| formula | symmetry | case | theory | remark | calculated largest energy gap near the Fermi level [eV] |
|---|---|---|---|---|---|
| Na$_{3}$Ba$_{3}$PBi$_{2}$ | P31m, #157 | neutral P self-interstitial, 27-atom simulation cell | DFT-HSE06 | doubtful | 0.351 |